First-principles data

Compound, Symmetry, Case, Theory, Remark, Result
hafnium(IV) silicate (HfSiO4), No. 141, "pair made of a P substitutional on Si and a Ti substitutional on Hf, charge -2, spin 1/2, about C1 symmetry, nucleus: O with 1 P at 1.56 Å and 1 Hf at 2.07 Å, 2.75 Å from the atom with the most spin", DD-PBE0 on HSE06 geometries, -, "isotropic hyperfine parameter a for ¹⁷O -10.2 MHz; axial component of the ¹⁷O hyperfine tensor, (A∥ − A_iso)/2 -2.31 MHz; ¹⁷O quadrupole coupling constant -5.76 MHz; Voronoi spin population of the atom 0.016 electrons"
monoclinic HfO2, P21/c, "C on O's site next to S on O's site, charge +1, spin 1/2, on the O site with 3 Hf at a mean 2.08 Å and the O site with 3 Hf at a mean 2.08 Å, about C1 symmetry, nucleus: O with 3 Hf at 2.04 to 2.16 Å, 3.93 Å from the atom with the most spin", DD-PBE0 on HSE06 geometries, -, "isotropic hyperfine parameter a for ¹⁷O -5.80 MHz; axial component of the ¹⁷O hyperfine tensor, (A∥ − A_iso)/2 -3.39 MHz; ¹⁷O quadrupole coupling constant 1.08 MHz; Voronoi spin population of the atom 0.021 electrons"
monoclinic zirconium(IV) oxide, -, "pair made of a N substitutional on O and a Ta substitutional on Zr, charge +1, spin 1/2, on the O site with 3 Zr at a mean 2.09 Å, about C1 symmetry, nucleus: O with 3 Zr at 2.03 to 2.18 Å, 2.81 Å from the atom with the most spin", r2SCAN on HSE06 geometries, this charge is never the stable one; in a test radical the isotropic part was over 25% off the all-electron value, "isotropic hyperfine parameter a for ¹⁷O -10.8 MHz; axial component of the ¹⁷O hyperfine tensor, (A∥ − A_iso)/2 -5.55 MHz"
bixbyite diindium trioxide, No. 206, "Tc substitutional on In, charge +3, spin 1/2, on the In site with 6 O at a mean 2.19 Å, about C2 symmetry, nucleus: O with 4 In at 2.12 to 2.24 Å, 4.2 Å from the atom with the most spin, mean of 2 alike", PBEsol on HSE06 geometries, -, "isotropic hyperfine parameter a for ¹⁷O -5.28 MHz; axial component of the ¹⁷O hyperfine tensor, (A∥ − A_iso)/2 -1.94 MHz; ¹⁷O quadrupole coupling constant -1.26 MHz; Voronoi spin population of the atom 0.011 electrons"
ordered Hf0.5Zr0.5O2, No. 7, "pair made of an Al substitutional on Zr and an Al substitutional on Zr, polar orthorhombic phase, Hf and Zr in alternate (001) planes, charge -1, spin 1/2, about C1 symmetry, nucleus: O with 1 Al at 2.04 Å, 1 Zr at 2.04 Å, 1 Hf at 2.14 Å and 1 O at 2.24 Å, 2.24 Å from the atom with the most spin", DD-PBE0 on HSE06 geometries, this charge is never the stable one, "isotropic hyperfine parameter a for ¹⁷O -57.5 MHz; axial component of the ¹⁷O hyperfine tensor, (A∥ − A_iso)/2 -36.8 MHz; ¹⁷O quadrupole coupling constant -2.61 MHz; Voronoi spin population of the atom 0.221 electrons"
monoclinic gallium sesquioxide, -, "pair made of a Fe substitutional on Ga and a Ge substitutional on Ga, charge 0, spin 2, on the Ga site with 4 O at a mean 1.84 Å and the Ga site with 6 O at a mean 2.00 Å, about C1 symmetry, nucleus: O with 2 Ga at 1.79 to 1.90 Å and 1 Fe at 2.06 Å, 2.06 Å from the atom with the most spin", hybrid DFT (HSE06), -, "isotropic hyperfine parameter a for ¹⁷O -11.5 MHz; axial component of the ¹⁷O hyperfine tensor, (A∥ − A_iso)/2 -1.74 MHz; ¹⁷O quadrupole coupling constant -4.62 MHz; electric field gradient asymmetry parameter 0.73; Voronoi spin population of the atom 0.046 electrons; s contribution to the site's PAW-sphere spin magnetisation 0.005 electrons"
magnesium monoxide (MgO), -, "Pt substitutional on Mg, charge +1, spin 1/2, about D4h symmetry, nucleus: O with 1 Pt at 2.06 Å and 5 Mg at 2.13 to 2.18 Å, 2.06 Å from the atom with the most spin, mean of 4 alike", DD-PBE0 on HSE06 geometries, -, "isotropic hyperfine parameter a for ¹⁷O -8.69 MHz; axial component of the ¹⁷O hyperfine tensor, (A∥ − A_iso)/2 -2.69 MHz; ¹⁷O quadrupole coupling constant -6.25 MHz; Voronoi spin population of the atom 0.010 electrons"
corundum (aluminum(III) oxide), -, "pair made of an Y substitutional on Al and a Zn substitutional on Al, charge +1, spin 1, about C1 symmetry, nucleus: O with 3 Al at 1.89 to 1.96 Å, 2.79 Å from the atom with the most spin", r2SCAN on HSE06 geometries, in a test radical the isotropic part was over 25% off the all-electron value, "isotropic hyperfine parameter a for ¹⁷O -43.1 MHz; axial component of the ¹⁷O hyperfine tensor, (A∥ − A_iso)/2 -48.7 MHz"
α-quartz silicon(IV) oxide, No. 154, "pair made of a Ge substitutional on Si and a Mg substitutional on Si, charge -1, spin 1/2, about C1 symmetry, nucleus: O with 1 Si at 1.61 Å and 1 Mg at 1.92 Å, 2.57 Å from the atom with the most spin", hybrid DFT (HSE06), "HSE06, which gave the structure, may spread the hole too far", "isotropic hyperfine parameter a for ¹⁷O -43.2 MHz; axial component of the ¹⁷O hyperfine tensor, (A∥ − A_iso)/2 -61.3 MHz; ¹⁷O quadrupole coupling constant -5.96 MHz; electric field gradient asymmetry parameter 0.85; Voronoi spin population of the atom 0.388 electrons; s contribution to the site's PAW-sphere spin magnetisation 0.008 electrons"